Q: What does DFT (r2SCAN) give for a Ga atom (bonded to 5 O; 3.47 Å from the defect) at an O vacancy holding two H (charge +2; as one H on metal and a hydroxyl; the missing O was bonded to 4 Zn; nearest metals Zn at 1.8 Å, Zn at 2.1 Å, Zn at 2.7 Å, Zn at 2.9 Å and Ga at 3.5 Å) in amorphous In-Ga-Zn oxide (In:Ga:Zn = 1:3:6) (remark: such values missed their lab check; a learned potential made the glass)?
A: The quadrupole coupling C_Q of ⁷¹Ga is 9.1 MHz and the field-gradient asymmetry η is 0.81.

Q: What does HSE06 on r2SCAN geometries give for an In atom (bonded to 5 O; 3.71 Å from the defect) at an O vacancy with one H 3.9 Å away (charge -1; as H on metal; the missing O was bonded to 2 In and 1 Zn; the metals nearest to the vacant site are Ga at 1.1 Å, Zn at 1.8 Å, Zn at 2.0 Å, In at 3.3 Å and Zn at 3.4 Å) in amorphous In-Ga-Zn-O (In:Ga:Zn = 3:1:1) (remark: such values missed their lab check, which had only other elements; a learned potential made the glass; it may ionize in a larger cell; metals trap two of the electrons, and in HSE06 such forms are almost never as stable as charge +1)?
A: The quadrupole coupling C_Q of ¹¹⁵In is -360 MHz.

Q: What does r2SCAN molecular dynamics give for one impact of a neutral 25 eV Br atom on clean m-HfO2(-111) (incidence along the normal, b = 1.69 Å to O at the top and b = 0.10 Å to Hf at depth 0.9 Å below the top, aimed 0.1 Å from the highest Hf atom, slab at 0 K, depths referenced to the host's highest atom, positive below, negative above) (remark: the total energy wasn't well conserved; one trajectory, not a mean)?
A: The gain in potential energy (at 551.4 fs) is 7.43 eV.

Q: What does r2SCAN+rVV10 give for a 3-atom Co cluster on bare wurtzite ZnO(10-10) (lowest flat-lying form)?
A: The shortest Co-Co distance within the cluster is 2.24 Å, the shortest distance to a surface O atom is 1.88 Å, the net Bader charge on the cluster is 0.61 e, the net Hirshfeld spin moment on the cluster is 5.3 μB and the adhesion energy against the free cluster frozen in this shape (positive if bound) is 4.81 eV.

Task: estimate the PBEsol + non-self-consistent spin-orbit coupling on rescaled r2SCAN geometries result for a free-standing (001) slab, 1.42 nm thick, of tetragonal Os2Al3 (I4/mmm, #139) (slab of 10 atomic planes cleaved to leave Al 1.26 Å above the underlying Os plane on each face, conduction along [110] at 300 K) (remark: not checked against measurements).
Answer: ballistic conductance per width (Fermi level shifted by -0.2 eV) 13.3 G₀/nm, ballistic conductance per width (Fermi level shifted by -0.1 eV) 10.5 G₀/nm, ballistic conductance per width (Fermi level shifted by +0.1 eV) 8.05 G₀/nm and ballistic conductance per width (Fermi level shifted by +0.2 eV) 7.07 G₀/nm

Task: estimate the harmonic transition-state theory on RPBE//rev-vdW-DF2 result for the reaction AlCl3* → AlCl2* + Cl* on Al/Ni-terminated NiAl(110) precovered with 3.2 CH2CHCH2 per nm² (0.94 nm² cell) (remark: the surface itself rearranges; may be too fast, as any rise to the separated fragments isn't counted).
Answer: log10 of the forward rate constant in s⁻¹ (200 °C) 7.3, log10 of the forward rate constant in s⁻¹ (300 °C) 8.2 and log10 of the forward rate constant in s⁻¹ (400 °C) 8.9

Task: estimate the ωB97M-V//ωB97X-D3(BJ) result for the gas-phase dissociative electron attachment e⁻ + HfCl3(hmds) → HfCl2(hmds)⁻ + Cl (hmds: bis(trimethylsilyl)amido) (remark: not checked against measurements).
Answer: thermochemical threshold energy at 0 K 4.22 eV

Task: estimate the DFT (PBEsol) result for a 3-atom Rh cluster on bare InP(110) (lowest form found, including any reaction with the surface) (remark: the same calculation in r2SCAN+rVV10 missed its lab check; an atom lies within the surface; it reacts with the surface, and a lower structure may well be missing).
Answer: binding energy per atom against isolated adatoms (positive if bound) 0.72 eV and energy per atom relative to the bulk metal 0.09 eV